Simulation summary

[AMSET (on r2SCAN's bands)] PbTe3 (space group P21/m): μn (photodiode) = 280.0 cm²/(V s), hole mobility in the photodiode = 409.1 cm²/(V s)
[AMSET (on r2SCAN's bands)] SbSeBr (space group Pnma, no. 62): μn (photodiode) = 22.9 cm²/(V s), hole mobility in the photodiode = 10.8 cm²/(V s)
[AMSET (on r2SCAN's bands)] BaGa2Se4 (space group Cccm, no. 66): μn (photodiode) = 48.0 cm²/(V s), hole mobility in the photodiode = 13.1 cm²/(V s)
[AMSET (on r2SCAN's bands)] Sb2S3 (space group Pnma, no. 62): μn (photodiode) = 24.0 cm²/(V s), hole mobility in the photodiode = 30.2 cm²/(V s)
[AMSET (on HSE06's bands)] cristobalite-like GeSe2 (space group I-42d), wavelength: 980, thickness: 1500, diameter: 30, bias: 3, gap: HSE06, bands: hse06: μn (photodiode) = 36.2 cm²/(V s), hole mobility in the photodiode = 35.8 cm²/(V s)
[AMSET (on HSE06's bands)] CaGe3Se4 (space group Pm, no. 6): μn (photodiode) = 53.6 cm²/(V s), hole mobility in the photodiode = 201.5 cm²/(V s)
[AMSET (on r2SCAN's bands)] La2MgSnO6 (space group P21/c): μn (photodiode) = 32.4 cm²/(V s), hole mobility in the photodiode = 7.6 cm²/(V s)
[AMSET (on HSE06's bands)] AgMgGaSe3 (space group Cm, no. 8): μn (photodiode) = 341.4 cm²/(V s), hole mobility in the photodiode = 28.1 cm²/(V s)
[AMSET (on r2SCAN's bands)] Cs2SbBr5 (space group I4mm, no. 107): μn (photodiode) = 3.1 cm²/(V s), hole mobility in the photodiode = 1.3 cm²/(V s)
[AMSET (on r2SCAN's bands)] GeSi2O6 (space group C2, no. 5), wavelength: 248, thickness: 2000, diameter: 50, bias: 3, gap: HSE06, bands: semilocal: μn (photodiode) = 75.4 cm²/(V s), hole mobility in the photodiode = 2.4 cm²/(V s)
[AMSET (on r2SCAN's bands)] ScIn3S6 (space group I41/amd), wavelength: 580, thickness: 500, diameter: 5, bias: 0, gap: HSE06, bands: semilocal: μn (photodiode) = 112.4 cm²/(V s), hole mobility in the photodiode = 13.8 cm²/(V s)
[AMSET (on r2SCAN's bands)] CuScS2 (space group R-3m, no. 166): μn (photodiode) = 35.4 cm²/(V s), hole mobility in the photodiode = 55.0 cm²/(V s)
[AMSET (on r2SCAN's bands)] ruarsite (RuAsS) (space group P21/c): μn (photodiode) = 58.1 cm²/(V s), hole mobility in the photodiode = 61.0 cm²/(V s)
[AMSET (on r2SCAN's bands)] HfTeO5 (space group P2_1/c, no. 14), wavelength: 193, thickness: 2000, diameter: 80, bias: 5, gap: HSE06, bands: semilocal: μn (photodiode) = 28.0 cm²/(V s), hole mobility in the photodiode = 4.8 cm²/(V s)
[AMSET (on r2SCAN's bands)] Ag2W2O7 (space group P-1, no. 2), wavelength: 248, thickness: 2000, diameter: 50, bias: 3, gap: HSE06, bands: semilocal: μn (photodiode) = 6.4 cm²/(V s), hole mobility in the photodiode = 1.8 cm²/(V s)
[AMSET (on r2SCAN's bands)] LuAl3C3 (space group P6_3/mmc, no. 194), wavelength: 670, thickness: 2500, diameter: 30, bias: 5, gap: HSE06, bands: semilocal, permittivity: 25 (remark: with an input set by hand): μn (photodiode) = 188.1 cm²/(V s), hole mobility in the photodiode = 149.6 cm²/(V s)
[AMSET (on r2SCAN's bands)] Ca2SnO4 (space group Pbam, no. 55), wavelength: 203, thickness: 2000, diameter: 50, bias: 3, gap: HSE06, bands: semilocal, shift: 1.24 (remark: with an input set by hand): μn (photodiode) = 99.6 cm²/(V s), hole mobility in the photodiode = 3.7 cm²/(V s)
[AMSET (on r2SCAN's bands)] PbS3 (space group P2_1/m, no. 11), wavelength: 400, thickness: 2500, diameter: 30, bias: 5, gap: HSE06, bands: semilocal: μn (photodiode) = 17.8 cm²/(V s), hole mobility in the photodiode = 11.1 cm²/(V s)
[AMSET (on r2SCAN's bands)] Sr2Ca(BO3)2 (space group C2/c, no. 15), wavelength: 213, thickness: 1000, diameter: 30, bias: 2, gap: HSE06, bands: semilocal: μn (photodiode) = 29.4 cm²/(V s), hole mobility in the photodiode = 2.5 cm²/(V s)
[AMSET (on r2SCAN's bands)] In2Te2S (space group Cc, no. 9), wavelength: 405, thickness: 500, diameter: 20, bias: 1.2, gap: HSE06, bands: semilocal: μn (photodiode) = 151.6 cm²/(V s), hole mobility in the photodiode = 25.1 cm²/(V s)
[AMSET (on r2SCAN's bands)] beta-Ag2MoO4: μn (photodiode) = 7.3 cm²/(V s), hole mobility in the photodiode = 2.2 cm²/(V s)
[AMSET (on r2SCAN's bands)] InSiTe3 (space group P-31m, no. 162): μn (photodiode) = 90.1 cm²/(V s), hole mobility in the photodiode = 123.4 cm²/(V s)
[AMSET (on r2SCAN's bands)] LaSeI (space group R-3m, no. 166): μn (photodiode) = 2.3 cm²/(V s), hole mobility in the photodiode = 3.3 cm²/(V s)
[AMSET (on r2SCAN's bands)] Bi2SiO5 (space group Cmc2_1, no. 36): μn (photodiode) = 14.6 cm²/(V s), hole mobility in the photodiode = 4.0 cm²/(V s)
[AMSET (on r2SCAN's bands)] Mg2PN3 (space group Cmc2_1, no. 36): μn (photodiode) = 144.4 cm²/(V s), hole mobility in the photodiode = 20.7 cm²/(V s)
[AMSET (on r2SCAN's bands)] BaGe7N10 (space group Pc, no. 7): μn (photodiode) = 36.9 cm²/(V s), hole mobility in the photodiode = 0.8 cm²/(V s)
[AMSET (on r2SCAN's bands)] GePSe (space group Pnna, no. 52): μn (photodiode) = 90.1 cm²/(V s), hole mobility in the photodiode = 55.8 cm²/(V s)
[AMSET (on HSE06's bands)] B6As (space group R-3m): μn (photodiode) = 1045.6 cm²/(V s), hole mobility in the photodiode = 740.6 cm²/(V s)
[AMSET (on r2SCAN's bands)] Dy3GaS6 (space group Cmc2_1, no. 36): μn (photodiode) = 19.8 cm²/(V s), hole mobility in the photodiode = 20.9 cm²/(V s)
[AMSET (on r2SCAN's bands)] α-Y2Si2O7: μn (photodiode) = 19.1 cm²/(V s), hole mobility in the photodiode = 0.6 cm²/(V s)
[AMSET (on r2SCAN's bands)] Bi4Se3S3 (space group Pmc2_1, no. 26): μn (photodiode) = 21.6 cm²/(V s), hole mobility in the photodiode = 12.6 cm²/(V s)
[a device simulation on DFT inputs] Na2HgSnSe4 (space group I-4, no. 82), wavelength: 470, thickness: 500, diameter: 20, bias: 1.2, gap: HSE06, bands: semilocal, electron mobility: 150 (remark: with an input set by hand): μn (photodiode) = 150.0 cm²/(V s)